[PET-OMat-S (machine-learned potential)] GeBi4S7 [Cm, no. 8], S_i⁰, 36-atom cell, from the pure elements (remark: doubtful: it includes the strain energy of another functional's geometry): ΔE_f = 1.13 eV
[BEEF-vdW] Al2Y3 [P4/mbm, no. 127], Va_Y⁰ (6-fold site), 30-atom cell, Y-rich (remark: doubtful: it includes the strain energy of another functional's geometry): ΔE_f = 3.21 eV
[PBEsol] La5GaAl2 [I4/mcm], neutral La vacancy (6-fold site), 32-atom cell, from the pure elements: ΔE_f = 1.44 eV
[r2SCAN+rVV10] Ti3Al [I4/mmm], neutral Al vacancy, 36-atom cell, Ti-rich: ΔE_f = 2.57 eV
[LDA] Ir2ZrCa [P4/mmm, no. 123], Ca_Zr⁰, 32-atom cell, from the pure elements (remark: doubtful: it includes the strain energy of another functional's geometry): ΔE_f = 2.05 eV
[PBEsol] Fe2GaAl [Pm-3m], neutral Al vacancy (site 2 of 2), 32-atom cell, from the pure elements: ΔE_f = 2.54 eV
[PET-OMAD-S (machine-learned potential)] Zn3AuHf4 [Pmm2, no. 25], Va_Hf⁰ (next to 4 Au, 6 Hf and 3 Zn), 32-atom cell, from the pure elements: ΔE_f = 2.37 eV
[PET-OMAD-S (machine-learned potential)] Si6GeSn5 [Cm, no. 8], Si_Sn⁰ (site 4 of 5), 36-atom cell, from the pure elements: ΔE_f = -0.11 eV